OH-terminated α-cristobalite SiO₂(101) with 4.9 single Si-OH groups per nm², band of the O-H stretch of OH bonded to Si (one mode per cell) at the reacting site after the step O-HfCl3* + N2H4 → O-HfCl2(NHNH2)* + HCl (earlier: HfCl4 binds at O-H and loses Cl as HCl), computational cell 1.6 nm² in area by r2SCAN+rVV10 (remark: the product may have lower forms) => average length of the stretching bonds 0.961 Å, longitudinal interatomic force constant (Cartesian IFC) of the bond 50.1 eV/Å²